[HSE06+D3(BJ)] Sn4Se5S3 in Pm: calculated direct gap E_g,dir = 1.405 eV
[optPBE-vdW] monoclinic C6H20Cl2N2O10 in C2/c: calculated direct gap E_g,dir = 5.630 eV